{"compound": "B₅N₄P", "space_group": "I4̄m2", "method": "DFT-PBEsol", "Debye temperature Θ_D from the average sound velocity [K]": 1589}